{"formula": "Bi₈SiF₆", "sg": "I4mm", "xc": "r²SCAN", "ΔHf [eV atom⁻¹]": -1.46}
{"formula": "Cu₂SiSe₃", "sg": "Imm2", "xc": "r2SCAN+rVV10", "ΔHf [eV atom⁻¹]": -0.34}
{"formula": "Rh₂Li₃", "sg": "P6₃/mmc", "xc": "r²SCAN", "ΔHf [eV atom⁻¹]": -0.14}
{"formula": "Bi₁₇Te₂", "sg": "R3̄m", "xc": "r2SCAN+rVV10", "ΔHf [eV atom⁻¹]": -0.04}
{"formula": "CrPt2", "sg": "Immm", "xc": "r²SCAN", "ΔHf [eV atom⁻¹]": -0.35}
{"formula": "garnet Sm₃Li₃Te₂O₁₂", "xc": "r2SCANh", "ΔHf [eV atom⁻¹]": -2.56}
{"formula": "Ir₄Sm₉LiO₂₄", "sg": "I4₁", "xc": "r²SCAN", "ΔHf [eV atom⁻¹]": -2.63}
{"formula": "MgCuAl4", "sg": "P4/mmm", "case": "no spin", "xc": "r²SCAN", "ΔHf [eV atom⁻¹]": -0.05}